Calculated properties

LDA run on SrCuF4 (space group I4/mcm) (remark: doubtful: it includes the strain energy of another functional's geometry) finished: energy of formation = -2.9 eV per atom
r2SCAN+D3(BJ)-ATM run on HfTi2O6 (space group C2) (remark: doubtful: it includes the strain energy of another functional's geometry) finished: energy of formation = -3.4 eV per atom
r2SCAN+D3(BJ) run on Sr3Ca3Ag4Zn2 (space group C2/m) finished: energy of formation = -0.2 eV per atom
r2SCAN run on Ca2Zn4SiGe3 (space group Amm2) finished: energy of formation = -0.4 eV per atom
MACE-MPA-0 (machine-learned potential) run on BaAg2GaGe (space group I4mm) finished: energy of formation = -0.3 eV per atom
LDA run on RuWO5 (space group I4mm) (remark: doubtful) finished: energy of formation = -1.7 eV per atom
vdW-DF-C09 run on Ti2RuAl3 (space group P3m1) finished: energy of formation = -0.2 eV per atom
PET-OMat-S (machine-learned potential) run on Na2ScInBr6 (space group R3) finished: energy of formation = -1.6 eV per atom
PET-OMAD-S (machine-learned potential) run on AgCuZnSiSe4 (space group I-4) finished: energy of formation = -0.3 eV per atom
r2SCAN run on ScHfNi (space group P4/nmm) finished: energy of formation = -0.3 eV per atom
PBEsol run on SnHfO3 (space group R3m) finished: energy of formation = -2.6 eV per atom
mBEEF run on NaScAs2O7 (space group C2) finished: energy of formation = -2.2 eV per atom
LDA run on K2PbSnP2 (space group P3m1) finished: energy of formation = -0.4 eV per atom
HSE06 run on Lu6As2PSb3 (space group C2/m) finished: energy of formation = -1.4 eV per atom
r2SCAN+SOC run on In2AlGaTe4 (space group I-42m) finished: energy of formation = -0.4 eV per atom
HSE06 run on Ba2Al7Si (space group P-4m2) finished: energy of formation = -0.3 eV per atom
rSCAN run on HfNbTa2C4 (space group P2/m) (remark: doubtful: it includes the strain energy of another functional's geometry) finished: energy of formation = -0.9 eV per atom
HSE06 run on ScZrSnC (space group P63mc) finished: energy of formation = -0.9 eV per atom
r2SCAN+SOC run on Nb2W3C2N3 (space group P3m1) finished: energy of formation = -0.6 eV per atom
r2SCAN run on TaNb3C4 (space group Pm-3m) finished: energy of formation = -0.7 eV per atom
r2SCAN run on LaYAgCu (space group P4mm) finished: energy of formation = -0.2 eV per atom
PBEsol run on CsLaPbF6 (space group P3) finished: energy of formation = -3.2 eV per atom
r2SCAN+rVV10 run on PdSnSeS2 (space group C2/m) finished: energy of formation = -0.4 eV per atom
r2SCAN run on Mg3Mn2FePt6 (space group Cmmm) (remark: not the ground state) finished: energy of formation = -0.7 eV per atom